Computed values

Within DFT-r2SCAN, W on Ga's site in GaAl3P4 (P-43m) (an ordered alloy) (remark: the spin is unsure) is found to have a number of unpaired electrons (q = +2) of 1, a number of unpaired electrons (q = +1) of 2, a number of unpaired electrons (q = -1) of 0.0, a m_loc(W), q = +2, PAW-sphere projection of 0.83 Bohr magnetons and a m_loc(W), q = +1, PAW-sphere projection of 1.54 Bohr magnetons.

Within DFT-r2SCAN, Ir at the Ba position in tetragonal barium titanate (remark: the perfect host is probably unstable at 0 K; the spin is unsure) is found to have a number of unpaired electrons (q = -1) of 0.0, a m_loc(Ir), q = +4, PAW-sphere projection of 0.44 Bohr magnetons, a m_loc(Ir), q = +2, PAW-sphere projection of 0.66 Bohr magnetons and a m_loc(Ir), q = 0, PAW-sphere projection of 0.77 Bohr magnetons.